{"compound": "Zr2Zn2In", "space_group": "P4/mbm", "system": "(100) surface", "method": "r²SCAN", "work function φ [eV]": 3.84}
{"compound": "rhombohedral ScTi2N2(01-18) slab", "space_group": "R-3m", "method": "r2SCAN+rVV10", "work function φ [eV]": 3.00}
{"compound": "tetragonal NaPt2Zn4(310) slab", "space_group": "P42/mnm", "method": "r²SCAN", "work function φ [eV]": 3.95}
{"compound": "AlB2-type hafnium diboride(10-11) slab", "space_group": "P6/mmm", "method": "r²SCAN", "work function φ [eV]": 4.28, "measured": "HfB2 (P6/mmm): work function = 3.85 eV"}
{"compound": "orthorhombic Ba6RhPt2(213) slab", "space_group": "Pnnm", "method": "r²SCAN", "work function φ [eV]": 2.24}
{"compound": "CaNi3Al2", "space_group": "P6/mmm", "system": "(30-31) surface, no spin", "method": "r²SCAN", "work function φ [eV]": 3.80}
{"compound": "monoclinic BiTeSe4(20-1) slab", "space_group": "P2/m", "method": "r2SCAN+rVV10", "work function φ [eV]": 4.90}
{"compound": "monoclinic AuRhTe4(111) slab", "space_group": "C2/m", "method": "r2SCAN+rVV10", "work function φ [eV]": 4.80}
{"compound": "beta1-PdZn(112) slab", "method": "r2SCAN+rVV10", "work function φ [eV]": 4.56}
{"compound": "tetragonal ordered W0.8Mo0.2(231) slab", "space_group": "I4/m", "method": "r²SCAN", "work function φ [eV]": 4.31}
{"compound": "orthorhombic Ba3Ag4Cd4(112) slab", "space_group": "Immm", "method": "r²SCAN", "work function φ [eV]": 2.87}
{"compound": "Co", "space_group": "Fm-3m", "system": "(211) surface", "method": "r²SCAN", "work function φ [eV]": 4.61, "measured": "Co (fcc, Fm-3m): work function = 5 eV"}